DFT results

[PBEsol ΔSCF on r²SCAN+rVV10 geometries] Mo(110) (clean surface), N atom (bonded to 2 C and Mo) of intact adsorbed Mo(NMe2)4, at a coverage of 0.89/nm² (remark: its lab check passed, but had no case like this; partly dissociated, with a bond stretched by over 18%): core-level N 1s binding energy (from the Fermi level, calibrated to one measured line) = 398.13 eV
[LAK on r²SCAN geometries] amorphous In-Ga-Zn oxide (In:Ga:Zn = 5:1:6), O atom (bonded to 2 In and 2 Zn at 1.94 to 2.15 Å), defect-free, quenched sample 6 (remark: such values missed their lab check; a learned potential made the glass): quadrupole coupling C_Q of ¹⁷O = -3.08 MHz
[PBEsol ΔSCF on r²SCAN+rVV10 geometries] (101)-oriented α-cristobalite SiO2 with a single-silanol surface concentration of 4.9 × 10¹⁴ cm⁻², N atom (in C6H18N3Zr; bonded to 2 H and Zr; accepting an H bond from O) of the adsorbed product of the step O-Zr(NEtMe)3* + NH3 → O-Zr(NH2)(NEtMe)2* + HNEtMe (earlier: Zr(NEtMe)4 binds at O-H and loses NEtMe as HNEtMe), at a coverage of 0.61/nm² (remark: not checked against measurements; the product may have lower forms): core-level N 1s binding-energy shift (relative to N bonded to 3 H in gaseous NH3) = -2.14 eV
[HISS] O-site F dopant in amorphous InGaZnO (In/Ga/Zn = 1/1/2), O site with bonds to Ga (1.79, 1.85 Å) and Zn (1.94 Å) before defect formation, εF at the CBM, μ = ½E(F2) and ½E(O2) (remark: a learned potential made the glass; not checked against measurements; one site in one model; it settled at another place or with other bonds): formation energy (charge +1) = -0.16 eV
[r2SCAN] alpha-Al2O3 (R-3c), Fe on Al's site, charge +1, 2 unpaired electrons: displacement of Fe from the lattice site = 0.07 Å
[r2SCAN] GaAs (F-43m), under a constant hydrostatic pressure of 8 GPa, in tension along [100], other stresses relaxed, stress and strain counted from the hydrostatic state (remark: past the first instability in r2SCAN): transverse strain (perpendicular to the load and to [010], at 25% tensile strain) = -6.2 %
[r2SCAN] zinc-blende InP (F-43m), C on P's site next to P on In's site, charge +1, C3v symmetry, atom: the defect's C, with 1 P and 3 In as neighbours (remark: further local modes may be missing): on-site force constant (stiffest axis, with all other atoms held) = 16.0 eV/Å², on-site force constant (middle axis, with all other atoms held) = 8.16 eV/Å², on-site force constant (softest axis, with all other atoms held) = 8.14 eV/Å²
[HSE06 on r²SCAN+rVV10 geometries] o-ZrO2 (Pca2₁, polar), film constrained in plane to the (101) net of the polar phase, biaxially strained by +2%, in its own energetically favored orientation (remark: not checked against measurements): energy relative to the polar Pca21 film = 0.0 meV per formula unit
[LAK on r²SCAN geometries] amorphous Ga2O3, Ga atom (neighbours O at 1.93, 1.94, 1.95 and 2.09 Å; nearest metal Ga at 2.97 Å; 1.82 Å from the defect) with the most spin in its sphere at an O vacancy holding one H (charge 0; as H on metal; the missing O was bonded to 3 Ga; nearest metals Ga at 1.6 Å, Ga at 1.8 Å, Ga at 2.3 Å, Ga at 3.3 Å and Ga at 3.7 Å) (remark: not checked against measurements; a learned potential made the glass; the isotropic part lacks core polarization; this form is never the stable one in HSE06): isotropic ⁶⁹Ga hyperfine coupling = 2960 MHz, principal ⁶⁹Ga hyperfine value (smallest in size) = 2894 MHz, principal ⁶⁹Ga hyperfine value (middle in size) = 2897 MHz, principal ⁶⁹Ga hyperfine value (largest in size) = 3087 MHz
[DD-PBE0 on HSE06 geometries] HfO2 (Pca21), Al on Hf's site next to F on O's site, charge +1, spin 1/2, on the O site with 3 Hf at a mean 2.10 Å, about C1 symmetry, nucleus: O with 1 Al at 1.98 Å, 2 Hf at 2.08 to 2.25 Å and 1 O at 2.26 Å, 2.26 Å from the atom with the most spin (remark: a lower, rearranged state exists; the electron may be partly the host's own): isotropic ¹⁷O hyperfine coupling a = -53.1 MHz, axial ¹⁷O hyperfine coupling b (A∥ = a + 2b) = -48.0 MHz, quadrupole coupling eQVzz/h of ¹⁷O = -3.74 MHz, net spin on the atom (in its Voronoi cell) = 0.292 electrons
[PBEsol on HSE06 geometries] tetragonal rutile stannic oxide, Ga_Sn-F_O complex, charge +1, spin 1/2, about Cs symmetry, nucleus: Sn with 6 O at 2.05 to 2.09 Å, 4.86 Å from the atom with the most spin, mean of 2 alike (remark: the isotropic part lacks core polarization): isotropic ¹¹⁹Sn hyperfine coupling a = 21.1 MHz, axial ¹¹⁹Sn hyperfine coupling b (A∥ = a + 2b) = -0.17 MHz
[rev-vdW-DF2//r²SCAN+rVV10] otherwise clean Ge(001)-2×1, reaction GeH3* → GeH2* + H* (decomposition of an adsorbed fragment; the group's H moves to a surface Ge atom that is three or more bonds from its site) at the two atoms of one dimer (Ge-GeH3 and Sn-H), 2.56 nm² cell (remark: not checked against measurements): reaction energy = 0.52 eV, reaction energy (to the product, at the best site found) = -0.22 eV
[r²SCAN+rVV10//rev-vdW-DF2] H atom transfer from adsorbed AlH(CH3)Cl to the Al-terminated NiAl(100) surface, leaving Al(CH3)Cl* (remark: this method puts whole depositions too far uphill): reaction energy (each species adsorbed separately) = 0.08 eV
[PBEsol on rescaled r²SCAN geometries] Mo3Al (Pm-3n), free-standing [111] nanowire (d = 0.74 nm), Al6Mo18 per period, 24 atoms in total (remark: this method missed its lab check on elements' work functions): work function = 3.79 eV
[HSE06] polar o-Hf0.5Zr0.5O2 co-doped on the cation sublattice with Zn (3.12%) and W (3.12%), zero pressure, one Hf15Zr15ZnWO64 SQS (remark: not checked against measurements): lattice constant a = 5.258 Å, lattice constant b = 5.038 Å, lattice constant c = 5.070 Å
[HSE06 on r²SCAN geometries] amorphous gallium zinc oxide with an atomic Ga:Zn ratio of 5:1, Ga atom (bonded to 5 O; 3.89 Å from the defect) at interstitial H (charge -1; as H on metal; nearest metals Ga at 1.6 Å, Zn at 1.9 Å, Ga at 3.0 Å, Ga at 3.2 Å and Ga at 3.2 Å) (remark: such values missed their lab check; a learned potential made the glass; usually not the lowest form at this charge): quadrupole coupling C_Q of ⁷¹Ga = -22.1 MHz